Calculated properties

compound	space group	case	method	remark	result
ZrSnTe	P4/nmm	dilute-limit Mn incorporation	r²SCAN	it replaces Sn; with a chemical potential of -0.2 eV for the replaced atom	heat of solution from its element 0.39 eV
PbAcO2Br	I4mm	-	r2SCAN+rVV10	-	energy above hull 23 meV/atom; cohesive energy 5.32 eV/atom; density 8.05 g/cm³; formation energy with spin-orbit coupling -2.439 eV/atom
Pd3Se2	R32	(11-20) surface, ending in half a plane of Pd over 2 Pd	r²SCAN	-	work function 5.0 eV
Hg2CdS3	Cmc21	(110) surface, ending in Hg2S2 over HgCdS2, from the bulk band edges	HSE06	-	electron affinity 4.6 eV
Na2YbCdSb2(011)	Pmc2_1	outermost layer Yb, subsurface Sb	r2SCAN+rVV10	-	work function 3.5 eV
KBi2CuS4	Cmc2_1	Ba-for-K substitution (BaK), Δμ at the growth limit of lowest defect ΔH_f	r2SCAN with HSE06 band edges	-	formation energy with Fermi level in mid gap -0.06 eV
BaBi2B4O10(010)	P2_1/c	outermost layer O (out of BaBO2), subsurface a half layer of O, O, BaBO (out of BaBO2) and B, from the bulk band edges	HSE06	-	electron affinity 2.8 eV
Ba2GdCl7(010)	P2_1/c	outermost layer Cl, subsurface Gd, from the bulk band edges	HSE06	-	ionization potential 8.2 eV
Cd(HF)(AsF6)2	P2_1/c	vacant F site (VF), site multiplicity 4, Wyckoff letter e, coordinates 0.35 0.72 0.16	r2SCAN with HSE06 band edges	From another starting structure this defect rearranged the whole cell, so a lower form exists, its energies are upper limits, and its levels may be wrong	zero phonon line (hole capture at charge 0) 4.37 eV; relaxation energy (hole capture at charge 0) 2.72 eV; mean phonon energy (hole capture at charge 0) 46 meV; lower bound on the Huang Rhys factor (hole capture at charge 0) 59.5; classical barrier to nonradiative capture (hole capture at charge 0) 0.25 eV; emission peak if radiative (hole capture at charge 0) 1.64 eV
C13H13AgN4O3S(010)	P-1	outermost layer H, subsurface 2 H and C	r2SCAN+rVV10	-	outer atoms move out from slab middle (H) 0.05 Å
Al2SbAs	P-4m2	As on Al's site	r2SCAN+rVV10 with HSE06 band edges	-	unpaired electrons (charge +2) 0.00; unpaired electrons (charge +1) 1; unpaired electrons (charge 0) 0.00
Ca2(O2)F2(001)	C2/m	outermost layer F, subsurface Ca, from the bulk band edges	r²SCAN	-	ionization potential 5.5 eV